Calculated properties

Q: What does LAK on r²SCAN geometries give for Zn₂SnO₄ (P₄₁₂₂) with H at 3.1×10²¹ cm⁻³ on 6.25% of O sites (periodic array of neutral dopants, site beside 3 Zn and 1 Sn, at the undoped r2SCAN lattice, site symmetry 1, no spin-orbit coupling) (remark: not checked against measurements; its carriers are neither clearly free nor bound)?
A: The calculated dopant-induced band-gap change ΔE_g between host-derived band edges is 0.467 eV.

Q: What does TASK on r²SCAN+rVV10 geometries give for 2H-MoS2 (P63/mmc) with Zr on 2% of the Mo sites (3.7×10²⁰ cm⁻³) (bulk layered crystal, periodic array of neutral dopants, at the undoped r2SCAN+rVV10 lattice, no spin-orbit coupling) (remark: not checked against measurements; the band edge that is followed isn't the host's outermost in this method; its carriers just fill a band of the ordered array, and might be free in a random alloy)?
A: The calculated dopant-induced band-gap change ΔE_g between host-derived band edges is -0.077 eV.

Task: estimate the LAK on r²SCAN geometries result for Zn₂SnO₄ (P₄₁₂₂) doped with W on 6.25% of the Sn sites (7.7×10²⁰ cm⁻³) (periodic array of neutral dopants, at the undoped r2SCAN lattice, no spin-orbit coupling) (remark: the same calculation in HSE06 missed its lab check; dopant states pin the Fermi level, so the carrier count is an estimate).
Answer: calculated dopant-induced band-gap change ΔE_g between host-derived band edges 0.067 eV

Task: estimate the HSE06 on r²SCAN geometries result for AlAs (F-43m) with Ge on 3.12% of the As sites (6.8×10²⁰ cm⁻³) (periodic array of neutral dopants, at the undoped r2SCAN lattice, no spin-orbit coupling) (remark: this method missed its lab check).
Answer: calculated dopant-induced band-gap change ΔE_g between host-derived band edges -0.164 eV

Task: estimate the HSE06 on r²SCAN geometries result for InAs (F-43m) at 6.25% Pb occupancy of the In site (1.1×10²¹ Pb atoms per cm³) (periodic array of neutral dopants, at the undoped r2SCAN+rVV10 lattice, no spin-orbit coupling) (remark: not checked against measurements; its carriers are neither clearly free nor bound).
Answer: calculated dopant-induced band-gap change ΔE_g between host-derived band edges -0.250 eV

Q: What does LAK on r²SCAN geometries give for P-4m2 InAlP₂ doped with 1.4×10²¹ cm⁻³ C (12.5% of the In sites) (ordered alloy, periodic array of neutral dopants, at the undoped r2SCAN lattice, site symmetry m, no spin-orbit coupling) (remark: not checked against measurements; another form is close in energy, and other methods may prefer it; other states lie between the host-like edges)?
A: The calculated dopant-induced band-gap change ΔE_g between host-derived band edges is -0.079 eV.

Q: What does HSE06 on r²SCAN geometries give for AlP (F-43m) with S on 3.12% of the P sites (7.6×10²⁰ cm⁻³) (periodic array of neutral dopants, at the undoped r2SCAN lattice, no spin-orbit coupling) (remark: this method missed its lab check)?
A: The calculated dopant-induced band-gap change ΔE_g between host-derived band edges is -0.006 eV.

Task: estimate the HSE06 on r²SCAN geometries result for GaP (F-43m) at 6.25% Se occupancy of the P site (1.5×10²¹ Se atoms per cm³) (periodic array of neutral dopants, at the undoped r2SCAN lattice, no spin-orbit coupling) (remark: this method missed its lab check).
Answer: calculated dopant-induced band-gap change ΔE_g between host-derived band edges -0.070 eV

Q: What does TASK on r²SCAN geometries give for BP (F-43m) at 3.12% O occupancy of the P site (1.3×10²¹ O atoms per cm³) (periodic array of neutral dopants, at the undoped r2SCAN lattice, site symmetry 3m, no spin-orbit coupling) (remark: not checked against measurements; other states lie between the host-like edges)?
A: The calculated dopant-induced band-gap change ΔE_g between host-derived band edges is 0.221 eV.

Task: estimate the LAK on r²SCAN geometries result for GaN (P63mc) with P on 1.39% of the N sites (6.1×10²⁰ cm⁻³) (periodic array of neutral dopants, at the undoped r2SCAN lattice, no spin-orbit coupling) (remark: the same calculation in HSE06 missed its lab check; other states lie between the host-like edges).
Answer: calculated dopant-induced band-gap change ΔE_g between host-derived band edges -0.002 eV

Task: estimate the TASK on r²SCAN geometries result for rutile GeO2 (P42/mnm) with Sn on 6.25% of the Ge sites (2.2×10²¹ cm⁻³) (periodic array of neutral dopants, at the undoped r2SCAN lattice, no spin-orbit coupling) (remark: the same calculation in HSE06 missed its lab check).
Answer: calculated dopant-induced band-gap change ΔE_g between host-derived band edges 0.146 eV

Q: What does HSE06 on r²SCAN geometries give for cubic SrTiO₃ (Pm-3m) doped with Ce on 12.5% of the Ti sites (2.1×10²¹ cm⁻³) (periodic array of neutral dopants, at the undoped r2SCAN lattice, no spin-orbit coupling) (remark: this method missed its lab check; forms that distort the whole host were lower; other states lie between the host-like edges)?
A: The calculated dopant-induced band-gap change ΔE_g between host-derived band edges is 0.190 eV.

Q: What does TASK on r²SCAN geometries give for AlAs (F-43m) with Te on 3.12% of the As sites (6.8×10²⁰ cm⁻³) (periodic array of neutral dopants, at the undoped r2SCAN lattice, no spin-orbit coupling) (remark: the same calculation in HSE06 missed its lab check)?
A: The calculated dopant-induced band-gap change ΔE_g between host-derived band edges is -0.041 eV.

Q: What does DFT (r2SCAN) give for F-43m InSb containing 9.0×10²⁰ cm⁻³ of Sn_In defects (6.25% of In sites) (periodic array of neutral dopants, at the undoped r2SCAN+rVV10 lattice, no spin-orbit coupling) (remark: the same calculation in HSE06 missed its lab check)?
A: The calculated dopant-induced band-gap change ΔE_g between host-derived band edges is -0.105 eV.

Q: What does LAK on r²SCAN geometries give for F-43m GaSb containing 2.7×10²⁰ cm⁻³ of Sn_Ga defects (1.56% of Ga sites) (periodic array of neutral dopants, at the undoped r2SCAN+rVV10 lattice, no spin-orbit coupling) (remark: the same calculation in HSE06 missed its lab check)?
A: The calculated dopant-induced band-gap change ΔE_g between host-derived band edges is -0.028 eV.

Task: estimate the LAK on r²SCAN geometries result for AlSb (F-43m) at 6.25% Ge occupancy of the Sb site (1.1×10²¹ Ge atoms per cm³) (periodic array of neutral dopants, at the undoped r2SCAN+rVV10 lattice, no spin-orbit coupling) (remark: the same calculation in HSE06 missed its lab check).
Answer: calculated dopant-induced band-gap change ΔE_g between host-derived band edges -0.047 eV